{"compound": "rhombohedral Co2Fe5Ni", "space_group": "R3m", "system": "+1.2% biaxial strain parallel to (0001)", "method": "r²SCAN", "volume [Å³ per atom]": 12}
{"compound": "TiMo6Cr", "space_group": "Cmmm", "method": "GGA-PBEsol", "volume [Å³ per atom]": 15}
{"compound": "Ti3TaAl2C2", "space_group": "P3m1", "system": "-0.75% biaxial strain in the (10-10) plane", "method": "PET-OMAD-S (machine-learned potential)", "volume [Å³ per atom]": 14}
{"compound": "tetragonal xenon difluoride", "space_group": "I4/mmm", "system": "pressurized to 4 GPa", "method": "HSE06+D3", "volume [Å³ per atom]": 18}
{"compound": "PbMgLa2O5", "space_group": "Immm", "method": "r²SCAN", "volume [Å³ per atom]": 15}
{"compound": "rhombohedral CaO8Rb2Se2", "space_group": "R-3m", "system": "-2.25% biaxial strain parallel to (0001)", "method": "PET-OMat-S (machine-learned potential)", "volume [Å³ per atom]": 16}
{"compound": "tetragonal GaRu2Sc3", "space_group": "P4/mmm", "method": "HSE06", "volume [Å³ per atom]": 17}
{"compound": "Ru2Cu3", "space_group": "R-3m", "method": "PET-OMat-S (machine-learned potential)", "volume [Å³ per atom]": 13}